{"formula": "wurtzite AlN", "sg": "P63mc", "case": "neutral N vacancy, 48-atom cell", "xc": "DFT-PBEsol", "calculated widest gap near the Fermi level [eV]": 2.920, "calculated gap between filled and empty levels [eV]": 0.182, "experiment": "undoped AlN (wurtzite, P63mc): band gap 6.2 eV (300 K, direct)"}
{"formula": "bcc iron", "case": "(110) surface plane, film thickness 7.9 Å", "xc": "DFT-PBEsol", "surface energy [J/m2]": 2.91, "experiment": "Fe (Im-3m): mean surface energy 1.95 J/m² (in ultra high vacuum or helium)"}